DFT results

The etch step (*O)SiF3 + CH3F(g) → *OCH3 + SiF4(g) (CH3F breaking the last Si-O back bond; once the site has reacted with 2 HF) on amorphous SiO₂ slab carrying 4.1 F atoms per nm² of surface (at the silicon atom originally bound to fluorine at 1.56, 1.57 and 1.57 Å and to oxygen at 1.60 Å, with the 1.60 Å bond being cleaved, 1.45 nm² slab model) was studied in HSE06-D3(BJ)//r²SCAN+rVV10 (remark: one edge is a state of the slab's back; one patch of a glass that a learned potential made; one site of one small amorphous model; the surface is metastable, as it has a lower form), where its calculated gap between the highest occupied and lowest unoccupied levels of the thin slab before reaction, including surface states equals 7.71 eV, its slab valence band maximum (VBM) including surface states, relative to vacuum, before reaction equals -9.67 eV, its E_LUMO (slab, before reaction, vs. vacuum) equals -1.96 eV, its calculated transition-state bandgap of the thin slab with surface states equals 4.13 eV, its calculated thin-slab band gap including surface states after the reaction step and removal of any gaseous product equals 7.01 eV and its E_HOMO − E_vac of the slab (after the step, any gaseous product desorbed) equals -8.93 eV.
Within HSE06-D3(BJ)//r²SCAN+rVV10, the etch step (*Ge)(*GeH)2GeH + N2O(g) → (*Ge)(*GeH)GeH-O-*GeH + N2(g) (N2O inserting O into the Ge-Ge chain bond) on Ge(110) with a single hydrogen atom chemisorbed on each first-layer germanium atom (1.36 nm² surface cell) (remark: its k-points omit Γ, so the gap may be too wide) is found to have a calculated gap between the highest occupied and lowest unoccupied levels of the thin slab before reaction, including surface states of 2.47 eV, a slab valence band maximum (VBM) including surface states, relative to vacuum, before reaction of -5.14 eV, an E_LUMO (slab, before reaction, vs. vacuum) of -2.67 eV, a calculated thin-slab band gap including surface states after the reaction step and removal of any gaseous product of 2.44 eV, an E_HOMO − E_vac of the slab (after the step, any gaseous product desorbed) of -5.32 eV and a lowest unoccupied orbital energy ε_LUMO of the slab relative to E_vac (post-step, any volatile product removed) of -2.87 eV.
The etch step (*GeF)(*Si)2SiF + F2(g) → (*GeF)(*Si)SiF2 + *SiF (F2 breaking the Si-Si back bond) on (2×1)-reconstructed Si₀.₅Ge₀.₅(100) surface with each dimer atom terminated by one fluorine atom (reacting Si initially bonded to F (1.59 Å), Si (2.35 Å), Si (2.35 Å) and Ge (2.47 Å), breaking the 2.35 Å bond, cell area 1.22 nm²) was studied in HSE06-D3(BJ)//r²SCAN+rVV10 (remark: its k-points omit Γ, so the gap may be too wide; one random arrangement of the alloy), where its calculated gap between the highest occupied and lowest unoccupied levels of the thin slab before reaction, including surface states equals 1.82 eV, its slab valence band maximum (VBM) including surface states, relative to vacuum, before reaction equals -7.38 eV, its E_LUMO (slab, before reaction, vs. vacuum) equals -5.56 eV, its calculated thin-slab band gap including surface states after the reaction step and removal of any gaseous product equals 2.04 eV, its E_HOMO − E_vac of the slab (after the step, any gaseous product desorbed) equals -7.40 eV and its lowest unoccupied orbital energy ε_LUMO of the slab relative to E_vac (post-step, any volatile product removed) equals -5.36 eV.
Within HSE06-D3(BJ)//r²SCAN+rVV10, the etch step (*N)2(*NH)SiF + HF(g) + HF(g) → (*N)(*NH)SiF2 + *NH + HF(g) (HF breaking the Si-N back bond (to *N), with a second HF as the proton's relay) on β-Si3N4(0001) with 6.0 F and 6.0 NH per nm² (1.50 nm² cell) (remark: one edge is a state of the slab's back) is found to have a calculated gap between the highest occupied and lowest unoccupied levels of the thin slab before reaction, including surface states of 5.01 eV, a slab valence band maximum (VBM) including surface states, relative to vacuum, before reaction of -6.91 eV and an E_LUMO (slab, before reaction, vs. vacuum) of -1.90 eV.
Within r²SCAN+rVV10, the etch step (*Si)GeH2(OH) + H(g) → *Si• + GeH3(OH)(g) (H• breaking the last Ge-Si back bond, from the Ge side) on Si(111) with a single hydrogen atom chemisorbed on each first-layer silicon atom (1.15 nm² surface cell) (remark: its k-points omit Γ, so the gap may be too wide) is found to have a calculated gap between the highest occupied and lowest unoccupied levels of the thin slab before reaction, including surface states of 1.43 eV, a calculated transition-state bandgap of the thin slab with surface states of 1.06 eV and a calculated thin-slab band gap including surface states after the reaction step and removal of any gaseous product of 1.11 eV.
The etch step *Ga + *OH + HF(g) + NH3(g) → *Ga-F + H2O(g) + NH3(g) (HF turning OH into H2O, with NH3 as the proton's relay) on OH/H-terminated GaN(101̄0) (one OH per surface Ga, one H per surface N) (0.99 nm² surface cell) was studied in HSE06-D3(BJ)//r²SCAN+rVV10, where its calculated gap between the highest occupied and lowest unoccupied levels of the thin slab before reaction, including surface states equals 3.84 eV, its slab valence band maximum (VBM) including surface states, relative to vacuum, before reaction equals -7.13 eV, its E_LUMO (slab, before reaction, vs. vacuum) equals -3.30 eV, its calculated thin-slab band gap including surface states after the reaction step and removal of any gaseous product equals 3.84 eV, its E_HOMO − E_vac of the slab (after the step, any gaseous product desorbed) equals -7.41 eV and its lowest unoccupied orbital energy ε_LUMO of the slab relative to E_vac (post-step, any volatile product removed) equals -3.57 eV.